Calculated properties

crystal & symmetry & method & remark & result & experiment \\
\hline
bilayer NiSe2 & - & r2SCAN+rVV10 & - & normal stiffness per unit area 113 GPa/nm; shear stiffness 26.9 GPa/nm; vertical distance between the layers' facing surface atoms 2.55 angstrom & - \\
Fm-3m HfN(100) on R-3m NaTlO2(10-11) & - & r2SCAN+rVV10 & this method failed a lab check: work of separation & work of interfacial separation 3.36 J/m^2 & - \\
Pb (111)/MnPd (110) & - & r2SCAN+rVV10 & - & work of interfacial separation 1.85 J/m^2; closest atomic contact across the interface 2.88 angstrom; Φ(Pb) − Φ(MnPd) -0.587 eV & - \\
rock-salt YN & Fm-3m & DFT-r2SCAN & - & theoretical energy gap 0.6 eV & band gap = 1.5 eV \\
AlSb (110)/SrO (100) & - & r2SCAN+rVV10 & - & work of interfacial separation 0.751 J/m^2; closest atomic contact across the interface 1.80 angstrom; interface dipole potential 3.11 eV & - \\
Ge3N4 (10-10)/InGaP2 (100) [zincblende (110)] junction & - & r2SCAN+rVV10 with HSE06 band edges & - & VBO (Ge3N4 − InGaP2) -1.34 eV; CBO (Ge3N4 − InGaP2) 0.706 eV & - \\
amorphous Al0.9B0.1O0.91N0.39 on GaN & - & DFT-r2SCAN & a learned potential made the glass & volumetric mass density of the gate dielectric 2.78 g/cm³; high-frequency dielectric constant of the insulator 3.01 & - \\
Nb (110)/Cu3TaS4 (110) & - & r2SCAN+rVV10 & this method failed a lab check: work of separation & work of interfacial separation 2.74 J/m^2 & - \\
GeO2 (0001) (quartz structure)–Ag (111) interface & - & r2SCAN+rVV10 & - & interface spacing 3.04 angstrom & - \\
TiAl3 (112)/Nb2C (100) & - & r2SCAN+rVV10 & - & work of interfacial separation 3.77 J/m^2; closest atomic contact across the interface 2.07 angstrom; Φ(TiAl3) − Φ(Nb2C) 0.927 eV & - \\
MnIr (110)/cubic CsPbBr3 (100) & - & r2SCAN+rVV10 & this method failed a lab check: work of separation & work of interfacial separation 1.26 J/m^2 & - \\
monolayer BiOCl in contact with Re (0001) & - & r2SCAN+rVV10 & - & unrelaxed work of separation W_sep 0.513 J/m^2; interface distance d 2.67 angstrom; WF of the contact 5.13 eV; E_vac(with sheet) − E_vac(without sheet) -0.783 eV & - \\
Fm-3m Na2S(110) on Pm-3m SrTiO3(100), fit 4 & - & r2SCAN+rVV10 & - & work of interfacial separation 1.14 J/m^2; closest atomic contact across the interface 2.31 angstrom; interface dipole potential -0.434 eV & - \\
Ca3PN (110)/tetragonal BaTiO3 (110) & - & r2SCAN+rVV10 & - & work of interfacial separation 0.845 J/m^2; closest atomic contact across the interface 2.28 angstrom; interface dipole potential -1.65 eV & - \\
CdTe (100)/trigonal La2O3 (0001) junction & - & r2SCAN+rVV10 with HSE06 band edges & - & VBO (CdTe − La2O3) 1.86 eV; CBO (CdTe − La2O3) -2.12 eV & - \\
CuTe (001)/Bi2O2Se (101) & - & r2SCAN+rVV10 & this method failed a lab check: work of separation & work of interfacial separation 0.316 J/m^2 & - \\
CoGe (100)/TiN (100), coincidence cell 2 & - & r2SCAN+rVV10 & - & work of interfacial separation 1.76 J/m^2; closest atomic contact across the interface 1.87 angstrom; Φ(CoGe) − Φ(TiN) 1.90 eV & - \\
ZnAs (100)/TaON (100) & - & r2SCAN+rVV10 & - & work of interfacial separation 1.03 J/m^2; closest atomic contact across the interface 2.02 angstrom; interface dipole potential -0.0876 eV & - \\
Co3O4 (111)/ScAlN2 (100) [wurtzite (11-20)] & - & r2SCAN+rVV10 & - & work of interfacial separation 2.57 J/m^2; closest atomic contact across the interface 1.76 angstrom; interface dipole potential 0.696 eV & - \\
I41/amd TaBO4(110) on P-31m BaSb2O6(11-20) & - & r2SCAN+rVV10 with HSE06 band edges & - & VBO (TaBO4 − BaSb2O6) 0.773 eV; CBO (TaBO4 − BaSb2O6) 1.20 eV & - \\
WC (10-10)/CaCN2 (01-12) & - & r2SCAN+rVV10 & - & closest atomic contact across the interface 1.48 angstrom; interface dipole potential 1.68 eV & - \\
TiAlN2 (001) [rock salt (100)]/cubic TaN (100), coincidence cell 2 & - & r2SCAN+rVV10 & - & work of interfacial separation 1.96 J/m^2; closest atomic contact across the interface 2.01 angstrom; Φ(TiAlN2) − Φ(TaN) -1.42 eV & - \\
Amm2 KNbO3(010) on I-42d CuGaSe2(110) & - & r2SCAN+rVV10 & - & work of interfacial separation 0.830 J/m^2; closest atomic contact across the interface 1.90 angstrom; interface dipole potential -1.03 eV & - \\
Ag (111)/Ag2BaGeS4 (100) & - & r2SCAN+rVV10 & - & closest atomic contact across the interface 2.56 angstrom; interface dipole potential -0.545 eV & - \\
R-3m MgAl2Se4(0001) on Fm-3m UN2(111) & - & r2SCAN+rVV10 & - & work of interfacial separation 0.514 J/m^2; closest atomic contact across the interface 3.31 angstrom; interface dipole potential -0.838 eV & - \\
Sc6Co2Si & Immm & DFT-r2SCAN & - & first-stage gravimetric Mg uptake capacity 5.8 % & - \\
2D heterostructure MoSSe/WSi2N4 & - & HSE06 with r2SCAN's spin-orbit shift & - & theoretical band gap of WSi2N4 2.73 eV; theoretical band gap of MoSSe 1.94 eV & - \\
Sr3SiO5 (101)/hexagonal MoTe2 (0001) & - & r2SCAN+rVV10 & - & work of interfacial separation 0.470 J/m^2; closest atomic contact across the interface 2.89 angstrom; interface dipole potential -0.407 eV & - \\
monolayer GaSe on Cd(10-10) & - & r2SCAN+rVV10 & - & E_vac(with sheet) − E_vac(without sheet) -0.0940 eV & - \\
Im-3m K(100) on Fm-3m LiBr(100) & - & r2SCAN+rVV10 & this method failed a lab check: work of separation & work of interfacial separation 0.108 J/m^2 & - \\
junction between InAs and AlAs on a (001) In0.482Al0.518As substrate & - & HSE06 + spin-orbit coupling & - & CBO (AlAs − InAs) 0.791 eV; VBO (InAs − AlAs) 0.557 eV; theoretical band gap of InAs 0.317 eV; theoretical band gap of AlAs 1.67 eV & - \\
Fm-3m Al(111) on I4/mmm Sr4As2O(101) & - & r2SCAN+rVV10 & this method failed a lab check: work of separation & work of interfacial separation 1.00 J/m^2 & - \\